First-principles data

crystal, symmetry, case, method, surface energy per unit area [J m-2]
Li3NbO4, I4/mmm, "(100) surface, 6.1 Å film", HSE, 0.68